First-principles data

Crystal & Space group & System & Method & Remark & Smearing-broadened DOS(EF) for an in-gap Fermi level [states/(eV atom)] \\
\hline
Pd2Si & P-62m & free-standing 0.45 nm diameter [0001] nanowire, 4 atoms per repeat, as Pd2Si2 & PBEsol + non-self-consistent spin-orbit coupling on rescaled r2SCAN geometries & partly reconstructed from the ideal cut & 0.0026 \\